Computed values

Crystal  System  Theory  Mean bond length from Y to the ligand's sulfuryl O [Å]  Mean bond length from Y to water [Å]  Number of hydrogen bonds donated to the outer waters  Number of hydrogen bonds accepted from the outer waters
[Y(SO4)(H2O)7]⁺(aq)  square antiprismatic, singlet, ligand bound by 1 sulfuryl O; ligand, in any protonation state: sulfate  B3LYP-D4/C-PCM with 12 explicit outer waters  2.278  2.435  11  10